Task: estimate the HSE06 result for a vacancy–O defect pair (V_{Al}–O_{N}) in wurtzite aluminium nitride (charge +1, spin 3/2, about Cs symmetry, nucleus: Al with 4 N at 1.88 to 1.90 Å, 1.9 Å from the atom with the most spin, mean of 2 alike) (remark: a state with opposed spins is lower; the ground state is unsure; the isotropic part lacks core polarization).
Answer: ²⁷Al Fermi contact coupling A_iso -8.76 MHz and axial part b of the aluminum-27 hyperfine interaction (A∥ = A_iso + 2b) 0.44 MHz

Task: estimate the HSE06 result for an interstitial H atom (Hᵢ) in alpha-aluminium oxide (R3̄c, No. 167) (charge 0, spin 1/2, about S6 symmetry, nucleus: Al with 6 O at 1.85 to 1.98 Å, 2.77 Å from the atom with the most spin, mean of 6 alike) (remark: this charge is never the stable one; the isotropic part lacks core polarization).
Answer: ²⁷Al Fermi contact coupling A_iso -2.52 MHz and axial part b of the aluminum-27 hyperfine interaction (A∥ = A_iso + 2b) 0.69 MHz